| compound | space group | case | theory | remark | result |
|---|---|---|---|---|---|
| clean (0001) surface of β-Si₃N₄ | - | C atom (in C8H12Pt; bonded to 3 H and Pt; C-Pt 2.05 Å) of reacted Pt(MeCp)Me3 (split into C9H15Pt (on N and Si) and H (on N)), θ = 0.67 nm⁻² | PBEsol ΔSCF on r2SCAN+rVV10 geometries | not checked against measurements; the surface is metastable, as it has a lower form; other products may be lower | core-level C 1s binding-energy shift (relative to C bonded to 3 H and Pt in gaseous Pt(MeCp)Me3) 0.30 eV |
| clean cubic TaN(100) in a distorted geometry | - | C atom (bonded to 3 H and N; one of 4 alike) of intact adsorbed Zr(NEtMe)4, θ = 0.65 nm⁻² | r2SCAN ΔSCF on r2SCAN+rVV10 geometries | not checked against measurements; the thin slab distorts; the surface is metastable, as it has a lower form; the slab is probably too thin, so it may be 0.4 eV off; the hole is probably overscreened in this small cell | core-level C 1s binding-energy shift (relative to C bonded to 3 H and N in gaseous Zr(NEtMe)4, a mean over 4 such atoms, after adding the adsorbate-free surface's work function) -1.07 eV; final-state (screening) part of the C 1s shift (relative to C bonded to 3 H and N in gaseous Zr(NEtMe)4, a mean over 4 such atoms, after adding the adsorbate-free surface's work function) -1.96 eV |
| cubic diamond (carbon) | - | substitutional Na dopant (Na_C), charge -3, atom: C with 3 C at 1.46 Å and 1 Na at 1.89 Å, 1.9 Å from the defect | HSE06 ΔSCF on r2SCAN geometries | such values missed their lab check; one k-point can split like atoms by about 0.3 eV | C 1s core-electron binding energy shift (ΔCEBE) relative to the pristine lattice -6.24 eV |
| bare Ta(110) slab | - | C atom (in C2H5Ga; bonded to 3 H and C) of reacted GaEt3 (split into C2H5Ga (on Ta), C2H5 (on Ta), C2H4 (on Ta) and H (on Ta)), θ = 0.81 nm⁻² | RPBE ΔSCF on r2SCAN+rVV10 geometries | not checked against measurements; other products may be lower; the hole is probably overscreened in this small cell; a charge-transfer final state, so the main line may lie higher | C 1s core-level shift vs. C bonded to 3 H and C in gaseous TEGa (adsorbate-free surface work function added) -0.67 eV |
| dehydrated amorphous SiO₂ with strained, exposed Si sites and 1.4 free OH/nm² | - | C atom (bonded to 3 H and Hf, and to Si of the surface) of intact adsorbed HfCp2Me2, θ = 0.69 nm⁻² | HSE06 ΔSCF on r2SCAN+rVV10 geometries | not checked against measurements; one small patch, and a learned potential made the glass; the surface is metastable, as it has a lower form; partly dissociated, with a bond stretched by over 18%; at best metastable, as a reacted form is lower | core-level C 1s binding-energy shift (relative to C bonded to 3 H and Hf in gaseous HfCp2Me2) 2.64 eV |
| bare Pd(111) | - | C atom (bonded to O and 2 C, and to Pd of the surface; C-O 1.35 Å, C-C 1.43 to 1.52 Å, C-surface Pd 2.16 Å) of intact adsorbed hexafluoroacetylacetone (enol), coverage 0.95 per nm² | r2SCAN ΔSCF on r2SCAN+rVV10 geometries | not checked against measurements | core-level C 1s binding-energy shift (relative to C bonded to O and 2 C in gaseous Hhfac, 1.31, 1.36 and 1.52 Å from its heavy neighbours, after adding the adsorbate-free surface's work function) -3.12 eV; initial-state part of the C 1s shift (relative to C bonded to O and 2 C in gaseous Hhfac, 1.31, 1.36 and 1.52 Å from its heavy neighbours, after adding the adsorbate-free surface's work function) 0.04 eV; final-state (screening) part of the C 1s shift (relative to C bonded to O and 2 C in gaseous Hhfac, 1.31, 1.36 and 1.52 Å from its heavy neighbours, after adding the adsorbate-free surface's work function) -3.16 eV |
| hydroxylated monoclinic HfO2(001), with 7.6 bridging OH per nm² | - | C atom (in C6H17HfN2O; bonded to 3 H and N; one of 2 alike) of the adsorbed product of the step O-Hf(NEtMe)3* + H2O → O-Hf(NEtMe)2(OH)* + HNEtMe (earlier: Hf(NEtMe)4 binds at O-H and loses NEtMe as HNEtMe), coverage 0.95 per nm² | PBEsol ΔSCF on r2SCAN+rVV10 geometries | not checked against measurements; the product may have lower forms | core-level C 1s binding-energy shift relative to C bonded to 3 H and N in gaseous Hf(NEtMe)4, a mean over 4 such atoms -0.53 eV |
| hydroxylated (0001) slab of wurtzite ZnO (bridging OH: 5.6 nm⁻²) | - | C atom (in CH4GaO; bonded to 3 H and Ga) of the adsorbed product of the step O-GaMe2* + H2O → O-GaMe(OH)* + CH4 (earlier: GaMe3 binds at O-H and loses Me as CH4), θ = 0.92 nm⁻² | r2SCAN ΔSCF on r2SCAN+rVV10 geometries | not checked against measurements; the slab has an unscreened polarization field; the product may have lower forms | C 1s core-level shift relative to C bonded to 3 H and Ga in gas-phase GaMe3 -2.04 eV; initial-state contribution to the C 1s core-level shift relative to C bonded to 3 H and Ga in gaseous GaMe3 -1.02 eV; C 1s CLS final-state contribution (ref. C bonded to 3 H and Ga, gaseous TMGa) -1.02 eV |
| bare W(110) slab | - | C atom (bonded to 3 H and C; one of 4 alike) of intact adsorbed SiH3(NiPr2), θ = 0.88 nm⁻² | RPBE ΔSCF on r2SCAN+rVV10 geometries | not checked against measurements; partly dissociated, with a bond stretched by over 18%; at best metastable, as a reacted form is lower; the hole is probably overscreened in this small cell | EB(C 1s) + Φ(adsorbate-free surface) − EB(C 1s, C bonded to 3 H and C in SiH₃(NiPr₂) gas) -0.45 eV |
| clean GaN(101̄0) surface | - | C atom (in CH3; bonded to 3 H, and to Ga of the surface) of reacted Pt(MeCp)Me3 (split into C8H13Pt (on Ga and N) and CH3 (on Ga)), θ = 1.01 nm⁻² | HSE06 ΔSCF on r2SCAN+rVV10 geometries | not checked against measurements; other products may be lower | core-level C 1s binding-energy shift (relative to C bonded to 3 H and Pt in gaseous Pt(MeCp)Me3) -0.88 eV |
| Si(100)-(2×1) with two F atoms per dimer, one at each end | - | C atom (in C5H2F6O2; bonded to 3 F and C; C-F 1.34 Å, C-C 1.52 Å) of reacted hexafluoroacetylacetone (enol) (inserted into a surface Si-Si bond), θ = 0.85 nm⁻² | r2SCAN ΔSCF on r2SCAN+rVV10 geometries | not checked against measurements; other products may be lower | C 1s photoelectron binding-energy shift ΔEb measured from the C of a free hexafluoroacetylacetone (Hhfac) molecule that is bonded to 3 F and C at heavy-atom distances of 1.32, 1.34, 1.35 and 1.54 Å -0.98 eV; initial-state part of the C 1s shift (relative to C bonded to 3 F and C in gaseous Hhfac, 1.32, 1.34, 1.35 and 1.54 Å from its heavy neighbours) 0.10 eV; final-state (screening) part of the C 1s shift (relative to C bonded to 3 F and C in gaseous Hhfac, 1.32, 1.34, 1.35 and 1.54 Å from its heavy neighbours) -1.08 eV |
| Pt(111), with a quarter layer of O in fcc hollows (2×2) | - | C atom (in C9H9O3Ru; bonded to 3 C and Ru; one of 2 alike) of the adsorbed product of the step Ru(dmbd)(CO)3 → C9H9O3Ru* + H* (Ru(dmbd)(CO)3 dissociates at a C-H bond of one of the diene's methyls; dmbd = 2,3-dimethylbutadiene), coverage 0.94 per nm² | RPBE ΔSCF on r2SCAN+rVV10 geometries | not checked against measurements; the program warned about the relaxation's electronic state; the product may have lower forms | core-level C 1s binding-energy shift (relative to C bonded to 3 C and Ru in gaseous Ru(dmbd)(CO)3, after adding the adsorbate-free surface's work function) -1.27 eV |
| HfZrO4 | Pc | C on O's site next to Y on Zr's site, polar orthorhombic phase, Hf and Zr in alternate (001) planes, charge +1, on the O site with 2 Zr at 2.04 to 2.16 Å and 1 Hf at 2.13 Å, atom: C with 2 O at 1.49 to 1.50 Å, 2 Hf at 2.11 to 2.33 Å and 1 Y at 2.60 Å, part of the defect | HSE06 ΔSCF on r2SCAN geometries | such values missed their lab check | C 1s BE shift referenced to the carbon-on-oxygen defect with charge -2 5.36 eV |
| hydroxylated (0001) surface of α-Al₂O₃ with a bridging OH density of 15.3 nm⁻² | - | C atom (in a molecule with no bond to the surface; bonded to H and 2 C; one of 5 alike) of intact adsorbed benzaldehyde, θ = 0.73 nm⁻² | PBEsol ΔSCF on r2SCAN+rVV10 geometries | not checked against measurements; less sure, as electrons probably drifted into a level that the hole pulls down | core-level C 1s binding-energy shift (relative to C bonded to H and 2 C in gaseous benzaldehyde, a mean over 5 such atoms) -1.20 eV |
| bare NiAl(110) | - | C atom (bonded to 2 C and O) of intact adsorbed phenol, coverage 1.08 per nm² | r2SCAN ΔSCF on r2SCAN+rVV10 geometries | not checked against measurements | core-level C 1s binding-energy shift (relative to C bonded to O and 2 C in gaseous phenol, after adding the adsorbate-free surface's work function) -0.86 eV; initial-state part of the C 1s shift (relative to C bonded to O and 2 C in gaseous phenol, after adding the adsorbate-free surface's work function) 1.32 eV; final-state (screening) part of the C 1s shift (relative to C bonded to O and 2 C in gaseous phenol, after adding the adsorbate-free surface's work function) -2.18 eV |
| bare zinc-blende ZnS(110) | - | C atom (bonded to 2 H, O and C) of intact adsorbed EtOH, coverage 0.82 per nm² | r2SCAN ΔSCF on r2SCAN+rVV10 geometries | not checked against measurements | shift in C 1s binding energy relative to C bonded to 2 H, O and C in gas-phase ethanol -0.31 eV; initial-state part of the C 1s shift (relative to C bonded to 2 H, O and C in gaseous EtOH) 1.17 eV; final-state (screening) part of the C 1s shift (relative to C bonded to 2 H, O and C in gaseous EtOH) -1.48 eV |
| 4H-silicon carbide | - | substitutional vanadium impurity at the Si site adjacent to a C interstitial, 4H polytype, charge -1, on the Si site with 4 C at 1.88 to 1.89 Å and the C site with 4 Si at 1.89 Å, atom: C with 1 C at 1.39 Å and 1 V at 1.63 Å, part of the defect | PBEsol ΔSCF on r2SCAN geometries | such values missed their lab check | C 1s core-level shift with respect to the site-averaged pristine bulk value -1.24 eV |
| Mo(110), with half a layer of O in threefold hollows (2×1) | - | C atom (in C3H8N; bonded to 2 H, N and C) of reacted Zr(NEtMe)4 (split into C9H24N3Zr (on Mo and O) and C3H8N (on Mo)), coverage 0.55 per nm² | PBEsol ΔSCF on r2SCAN+rVV10 geometries | not checked against measurements; other products may be lower | core-level C 1s binding-energy shift (relative to C bonded to 2 H, N and C in gaseous Zr(NEtMe)4, after adding the adsorbate-free surface's work function) -0.46 eV |
| SiO2 on 4H-SiC(1-100) | - | C atom (bonded to 4 Si at 1.80 to 1.91 Å; 1.8 Å from the defect's centre; 0.3 Å into the 4H-SiC from the interface) at a Si dangling bond (backed by three C) (charge +1; 0.6 Å into the 4H-SiC from the interface) in a stack | r2SCAN ΔSCF on HSE06 geometries | atoms' shifts narrowly missed their lab check; one small model of the interface | C 1s core-level shift relative to the mean binding energy inside defect-free 4H-SiC 1.19 eV |
| C-type (bixbyite) Y₂O₃(111) without adsorbates | - | C atom (in CHO2; bonded to H and 2 O) of reacted HCOOH (split into CHO2 (on Y) and H (on O)), θ = 0.52 nm⁻² | PBEsol ΔSCF on r2SCAN+rVV10 geometries | not checked against measurements; other products may be lower; less sure, as electrons probably drifted into a level that the hole pulls down | C 1s XPS chemical shift with respect to C bound to H and 2 O in gas-phase HCOOH -2.29 eV |
| bare Ru(0001) slab | - | C atom (bonded to 3 H and C; one of 3 alike) of intact adsorbed tBuCOOH, θ = 0.99 nm⁻² | PBEsol ΔSCF on r2SCAN+rVV10 geometries | not checked against measurements; the hole is probably overscreened in this small cell; a charge-transfer final state, so the main line may lie higher | core-level C 1s binding-energy shift (relative to C bonded to 3 H and C in gaseous tBuCOOH, a mean over 3 such atoms, after adding the adsorbate-free surface's work function) 0.06 eV |
| bare Ir(111) slab | - | C atom (bonded to 3 H and N; one of 4 alike) of intact adsorbed Zr(NEtMe)4, θ = 0.63 nm⁻² | r2SCAN ΔSCF on r2SCAN+rVV10 geometries | not checked against measurements | core-level C 1s binding-energy shift (relative to C bonded to 3 H and N in gaseous Zr(NEtMe)4, a mean over 4 such atoms, after adding the adsorbate-free surface's work function) -0.67 eV; initial-state part of the C 1s shift (relative to C bonded to 3 H and N in gaseous Zr(NEtMe)4, a mean over 4 such atoms, after adding the adsorbate-free surface's work function) 1.42 eV; final-state (screening) part of the C 1s shift (relative to C bonded to 3 H and N in gaseous Zr(NEtMe)4, a mean over 4 such atoms, after adding the adsorbate-free surface's work function) -2.09 eV |
| hydroxylated monoclinic ZrO2(-111), with 4.5 bridging OH per nm² | - | C atom (bonded to 3 H and S) of intact adsorbed MeSH, coverage 0.75 per nm² | r2SCAN ΔSCF on r2SCAN+rVV10 geometries | not checked against measurements; at best metastable, as a reacted form is lower | core-level C 1s binding-energy shift (relative to C bonded to 3 H and S in gaseous MeSH) -1.06 eV; initial-state part of the C 1s shift (relative to C bonded to 3 H and S in gaseous MeSH) 0.34 eV; final-state (screening) part of the C 1s shift (relative to C bonded to 3 H and S in gaseous MeSH) -1.40 eV |
| bare Cu(111) slab | - | C atom (in C4CoO4; bonded to O and Co, and to Cu of the surface; one of 6 alike) of reacted Co2(CO)8 (split into 2 × C4CoO4 (on Cu)), θ = 1.14 nm⁻² | RPBE ΔSCF on r2SCAN+rVV10 geometries | not checked against measurements; other products may be lower | core-level C 1s binding-energy shift (relative to C bonded to O and Co in gaseous Co2(CO)8, a mean over 6 such atoms, after adding the adsorbate-free surface's work function) -2.89 eV |
| clean (001) face of TiSi₂ in the C54 structure | - | C atom (bonded to 3 H and C; 3.2 Å above the adsorbate-free surface's top heavy atom; one of 5 alike) of intact adsorbed W(NtBu)2(NMe2)2, θ = 0.64 nm⁻² | PBEsol ΔSCF on r2SCAN+rVV10 geometries | not checked against measurements; the thin slab distorts; the surface is metastable, as it has a lower form; partly dissociated, with a bond stretched by over 18%; a bond of the surface opens | core-level C 1s binding-energy shift (relative to C bonded to 3 H and C in gaseous W(NtBu)2(NMe2)2, after adding the adsorbate-free surface's work function) -1.59 eV |
| Ge(100)-(2×1) with every dimer capped by one OH and one H, the OH groups aligned on one side of the row | - | C atom (in C9H21O3Ti; bonded to H, O and 2 C; one of 3 alike) of the adsorbed product of the step O-H* + Ti(OiPr)4 → O-Ti(OiPr)3* + iPrOH, θ = 0.78 nm⁻² | r2SCAN ΔSCF on r2SCAN+rVV10 geometries | not checked against measurements; the product may have lower forms | core-level C 1s binding-energy shift (relative to C bonded to H, O and 2 C in gaseous Ti(OiPr)4) -0.48 eV; initial-state part of the C 1s shift (relative to C bonded to H, O and 2 C in gaseous Ti(OiPr)4) 0.50 eV; final-state (screening) part of the C 1s shift (relative to C bonded to H, O and 2 C in gaseous Ti(OiPr)4) -0.98 eV |
| TiO₂(001) (anatase, hydroxylated, terminal OH at 4.7 nm⁻²) | - | C atom (in C9H24N3Ti; bonded to 2 H, N and C; one of 3 alike) of the adsorbed product of the step O-H* + Ti(NEtMe)4 → O-Ti(NEtMe)3* + HNEtMe, θ = 0.78 nm⁻² | HSE06 ΔSCF on r2SCAN+rVV10 geometries | not checked against measurements; the real surface's full reconstruction is left out; the product may have lower forms | core-level C 1s binding-energy shift (relative to C bonded to 2 H, N and C in gaseous Ti(NEtMe)4) -0.14 eV |
| gaseous diethyl ether (Et2O) | - | C atom (bonded to 2 H, O and C; one of 2 alike), isolated molecule | all-electron r2SCAN ΔSCF on r2SCAN+rVV10 geometries | - | C 1s chemical shift referenced to the carbon atom bonded to 4 H in the free CH₄ molecule 1.13 eV |